DFT results

Task: estimate the PBE0-D3(BJ) result for the gas-phase reaction Si(NC4H8)(OMe)3 → Si(OMe)3 + NC4H8 (NC4H8: pyrrolidino).
Answer: R(Si-N_LG) in the reactant, LG = leaving group 1.694 Å, total bond order to the leaving ligand (Wiberg-Mayer analysis) 0.84, relaxed force constant of the cleaved bond, before cleavage 473 N/m, Bader charge of the leaving ligand in the reactant -0.77 e and unrelaxed electronic dissociation energy 431 kJ mol⁻¹

Q: What does ωB97M-V//ωB97X-D3(BJ) give for the gas-phase dissociative ionization e⁻ + MeNH2 → CH3⁺ + NH2 + 2 e⁻ (parent molecule: methylamine)?
A: The thermochemical threshold Eth(0 K) is 13.32 eV.

Q: What does CCSD(T)//ωB97X-D3(BJ) give for the gas-phase dissociative electron attachment e⁻ + MeCHO → CH3CO + H⁻ (parent molecule: acetaldehyde) (remark: not checked against measurements)?
A: The thermochemical threshold Eth(0 K) is 3.05 eV.

Task: estimate the one-shot HSE06 on r2SCAN+rVV10 orbitals and geometries result for a free-standing (100) film of 8 cation layers cut from rock salt (Fm-3m) MgO (2×2 cell, with 1 × (O replaced by 2 Cl) on each face per 35 Å² cell) (remark: this method missed its lab check; the k-mesh can miss a band edge).
Answer: mean bulk-based ionization potential (IP) of the top and bottom surfaces 9.39 eV